First-principles data

PBEsol predicts that LuAgV4O12 in P-1 ((001) plane strained biaxially by +0.5%) has a longest O–neighbour distance in the first coordination sphere of 2.029 Å and a strain along the (001) plane normal of -0.346 %.
r2SCAN predicts that Ba2SrTi3O9 in Cmmm has a longest O–neighbour distance in the first coordination sphere of 2.006 Å.
PBE gives BaPbO3 in Imma (+1.6% biaxial strain in the (001) plane) a longest O–neighbour distance in the first coordination sphere of 2.244 Å and a strain along the (001) plane normal of -1.116 %.
PBEsol predicts that In3Cu5O4 in Cm ((010) plane strained biaxially by -3%) has a longest O–neighbour distance in the first coordination sphere of 1.868 Å and a strain along the (010) plane normal of 4.459 %.
PBEsol predicts that SnGeSi2O8 in Imm2 has a longest O–neighbour distance in the first coordination sphere of 2.015 Å.
PBE gives TiO2-B (uniaxial strain ∥ [010]: +1.2%) a longest O–neighbour distance in the first coordination sphere of 2.152 Å and a strain averaged over the two transverse directions of -0.366 %.
PBE gives RbTlBi2O4 in C2 (+2% strain along [100], no Poisson relaxation) (remark: doubtful) a longest O–neighbour distance in the first coordination sphere of 2.314 Å.
PBEsol predicts that HfSnGe2O8 in Cmm2 ((010) plane strained biaxially by -2.4%) has a longest O–neighbour distance in the first coordination sphere of 2.057 Å and a strain along the (010) plane normal of 0.784 %.
PBE gives HfTiO4 in Pnc2 (-1.2% biaxial strain in the (001) plane) a longest O–neighbour distance in the first coordination sphere of 2.249 Å and a strain along the (001) plane normal of 1.345 %.
PBE predicts that baddeleyite-type HfO2 (uniaxial strain ∥ [010]: -1%) has a longest O–neighbour distance in the first coordination sphere of 2.276 Å and a strain averaged over the two transverse directions of 0.395 %.
PBE gives Pb2OFCl in Cmme (+0.8% biaxial strain in the (001) plane) a longest O–neighbour distance in the first coordination sphere of 2.345 Å and a strain along the (001) plane normal of -0.384 %.
PBE gives Hf3SiO8 in C2/m ((010) plane strained biaxially by +2%) a longest O–neighbour distance in the first coordination sphere of 2.104 Å and a strain along the (010) plane normal of -1.098 %.